DFT results

At the DFT (PBEsol) level, YSc4N5 [C2/m] shows a cell parameter a of 10.68 angstrom, a cell parameter along the b axis of 3.220 angstrom, a cell length c of 7.900 angstrom, a crystallographic density D<sub>x</sub> of 4.757 g/cc, a mean nearest-neighbor separation of 2.221 angstrom and a β angle of the conventional unit cell of 119.5 degrees.
According to PET-OMat-S (machine-learned potential), a sheet of W2Mo2Se3STe4 has a ΔE<sub>mix</sub> vs. isostructural 2D WMoS<sub>2</sub>Te<sub>2</sub> and 2D WMoSe<sub>2</sub>Te<sub>2</sub> of -0.133 meV atom⁻¹.
According to EAM (force field), the (11-20) surface of L11 PtPd [R-3m] (5.6 Å film) has a surface energy σ of 2.19 J m⁻².
At the rev-vdW-DF2 level, a freestanding sheet of NbS<sub>2</sub>Se<sub>2</sub>Sn [Cm] (2-layer) shows a N(E) within ~0.2 eV of E<sub>F</sub> of 0.417 states/eV per atom.
At the DFT (PBE) level, Ba4FeNiO8 [Pc] shows a N(E) within ~0.4 eV of E<sub>F</sub> of 0.335 states/eV per atom, a spin polarization near E<sub>F</sub> of 51.80 % and a largest single-site spin moment (m<sub>max</sub>) of 2.440 μ_B.
At the RPBE level, a silicon substitutional on gallium (site 3 of 3) in InGa<sub>5</sub>N<sub>6</sub> (indium gallium nitride) [R3] (sublattice concentration 1/10) (remark: doubtful: it includes the strain energy of another functional's geometry) shows a substitutional energy of -0.19 eV.
According to hybrid DFT (HSE06), a freestanding sheet of BiITe (+0.75% in-plane biaxial strain) (remark: doubtful) has a VBM depth below vacuum of 6.17 eV.
According to DFT (PBE), a (110)-oriented surface of WGe<sub>2</sub> (tungsten germanide) [I4/mmm] (film thickness 11.7 Å) has a work function of 4.32 eV.
At the PBEsol+SOC level, a freestanding sheet of ordered NbWS<sub>2</sub>Te<sub>1.5</sub>Se<sub>0.5</sub> (remark: doubtful) shows a N(E) within ~0.4 eV of E<sub>F</sub> of 0.522 states/eV per atom.
At the DFT (LDA) level, the ordered Sn<sub>0.5</sub>Ge<sub>0.5</sub>Te(010) surface [Cm] (film thickness 8.6 Å) shows an EA of 4.07 eV.
At the MACE-MPA-0 (machine-learned potential) level, an antimony substitutional on phosphorus (site 3 of 5) in ordered In<sub>0.4</sub>Ga<sub>0.2</sub>Al<sub>0.4</sub>P [Cm] (sublattice concentration 1/15) shows a substitutional energy of 0.63 eV.
According to PET-OMat-S+D3(BJ) (machine-learned potential), ordered Ga<sub>0.5</sub>Al<sub>0.5</sub>As<sub>0.5</sub>Sb<sub>0.5</sub> [P3m1] has an elastic stiffness constant C<sub>44</sub> of 26.42 GPa, a polycrystalline Poisson's ratio ν (Hill average) of 0.273 and a Vickers hardness H<sub>V</sub> from an empirical formula of 4.759 GPa.
At the PET-MAD-S 1.6 (machine-learned potential) level, AsGa<sub>2</sub>N [R3m] shows a ΔH<sub>f</sub> of -0.17 eV per atom.
According to DFT (PBEsol), B1 ClNa has a bulk elastic modulus of 27 GPa. In experiments on it, the bulk modulus is 24 GPa (300 K).
At the PET-OMat-S (machine-learned potential) level, Be2CdZnTe4 [Cm] shows a bulk elastic modulus of 47 GPa.
According to DFT (PBE), Ga<sub>4</sub>ScAlN<sub>6</sub> (gallium scandium aluminum nitride) [Cm] has a crystallographic density D<sub>x</sub> of 5.004 g/cc, a mean nearest-neighbor separation of 1.956 angstrom, a cell parameter a of 11.90 angstrom, a cell parameter along the b axis of 3.251 angstrom, a cell length c of 7.705 angstrom and a β angle of the conventional unit cell of 104.5 degrees.
According to DFT (PBEsol), a (0001)-oriented surface of ThCd<sub>3</sub> intermetallic [P6<sub>3</sub>/mmc] (film thickness 9.8 Å) (remark: doubtful) has a N(E) within ~0.2 eV of E<sub>F</sub> of 0.691 states/eV per atom.
At the PET-OMAD-S (machine-learned potential) level, a neutral tantalum-on-molybdenum antisite in MoS<sub>2</sub>Se<sub>2</sub>Ta [P3m1] (supercell size: 24 atoms, reference: pure elements) (remark: doubtful: it includes the strain energy of another functional's geometry) shows an E<sub>f</sub> of -0.70 eV.
According to DFT (PBEsol), a silicon substitutional on nitrogen in zinc-blende BN (sublattice concentration 1/27) (remark: doubtful: the moment doesn't fit the electron count, so bands are partly filled on this k-mesh) has a calculated widest band gap in the vicinity of the Fermi level of 2.051 eV and a calculated E<sub>LUMO</sub> − E<sub>HOMO</sub> of 0.000 eV. Measurements on undoped BN (zinc blende, F-43m) find a band gap of 6.1 eV (indirect).
At the MACE-MPA-0 (machine-learned potential) level, a neutral iridium vacancy defect in L12 HfIr<sub>3</sub> (32-atom simulation cell, Hf-rich chemical potentials) shows an E<sub>f</sub> of 1.69 eV.
At the DFT (PBEsol) level, a (11-20)-oriented surface of MgFeO<sub>2</sub> (magnesium iron oxide) [R-3m] (film thickness 5.9 Å) shows a work function of 3.27 eV.
According to DFT (PBEsol), a (010)-oriented surface of TiAl intermetallic [C2/m] (film thickness 10.2 Å) has a N(E) within ~0.2 eV of E<sub>F</sub> of 0.749 states/eV per atom.
At the DFT (PBE) level, the MoSi2-type Ni<sub>2</sub>Ta(110) surface (film thickness 9.0 Å) shows a mean nearest-neighbor separation of 2.513 angstrom, a height difference between the highest and lowest nuclei in the film of 6.687 angstrom and a smallest interatomic separation of 2.492 angstrom.
According to DFT (PBE), the δ-CW(11-20) surface (film thickness 7.3 Å) has a mean nearest-neighbor separation of 2.127 angstrom, a height difference between the highest and lowest nuclei in the film of 5.628 angstrom and a smallest interatomic separation of 2.046 angstrom.